Compound & Space group & Method & Minimum nearest-neighbour distance [angstrom] \\
\hline
MgBi2O4 & C2/m & HSE06 & 2.047 \\
SrCaAg & C2/m & r2SCAN & 2.967 \\